Crystal  System  Method  Remark  Work function of the uncoated surface [eV]
clean Ta(110)  ordered monolayer of the carboxylic acid C5H10O2 (R-COOH → RCOO* + ½ H2, R = butyl), areal density 4.35 nm⁻², 1-molecule supercell  optB88-vdW on rev-vdW-DF2 geometries  not checked against measurements; noisy by about 0.05 eV  4.99
bare TiN(100)  ordered monolayer of the thiol C8H18S (R-SH → RS* + ½ H2, R = octyl), 4.48 molecules per nm², 2 per cell  optB88-vdW on rev-vdW-DF2 geometries  not checked against measurements; noisy by about 0.05 eV  3.18
clean Cu(100)  ordered monolayer of the thiol C11H24S (R-SH → RS* + ½ H2, R = undecyl), areal density 4.51 nm⁻², 2-molecule supercell  BEEF-vdW on rev-vdW-DF2 geometries  not checked against measurements  4.73
clean W(110)  ordered monolayer of the phosphonic acid C11H25O4P (R-PO(OH)2 → RPO3H* + ½ H2, R = 11-hydroxyundecyl), areal density 4.04 nm⁻², 2-molecule supercell  optB88-vdW on rev-vdW-DF2 geometries  not checked against measurements; noisy by about 0.05 eV  5.07
clean Ag(111)  ordered monolayer of the thiol C4H10S (R-SH → RS* + ½ H2, R = butyl), areal density 3.97 nm⁻², 2-molecule supercell  r2SCAN+rVV10 on rev-vdW-DF2 geometries  not checked against measurements  4.55
bare Mo(110)  ordered monolayer of the phosphonic acid C4H11O3P (R-PO(OH)2 → RPO3H* + ½ H2, R = butyl), 3.58 molecules per nm², 1 per cell  optB88-vdW on rev-vdW-DF2 geometries  not checked against measurements; noisy by about 0.05 eV  4.85
clean Au(111)  ordered monolayer of the thiol C8H18S (R-SH → RS* + ½ H2, R = octyl), areal density 3.92 nm⁻², 2-molecule supercell  r2SCAN+rVV10 on rev-vdW-DF2 geometries  not checked against measurements; without the herringbone reconstruction  5.30
clean Co(0001)  ordered monolayer of the alcohol C4H10O (R-OH → RO* + ½ H2, R = butyl), areal density 5.44 nm⁻², 2-molecule supercell  optB88-vdW on rev-vdW-DF2 geometries  not checked against measurements; noisy by about 0.05 eV  5.22
bare Ir(111)  ordered monolayer of the carboxylic acid C19H38O2 (R-COOH → RCOO* + ½ H2, R = octadecyl), 3.93 molecules per nm², 1 per cell  BEEF-vdW on rev-vdW-DF2 geometries  not checked against measurements  5.71
clean Pt(111)  ordered monolayer of the thiol C4H10S (R-SH → RS* + ½ H2, R = butyl), areal density 3.75 nm⁻², 1-molecule supercell  optB88-vdW on rev-vdW-DF2 geometries  not checked against measurements; noisy by about 0.05 eV  5.98
clean Ru(0001)  ordered monolayer of the thiol C2H6S (R-SH → RS* + ½ H2, R = ethyl), areal density 5.29 nm⁻², 1-molecule supercell  optB88-vdW on rev-vdW-DF2 geometries  not checked against measurements; noisy by about 0.05 eV  5.32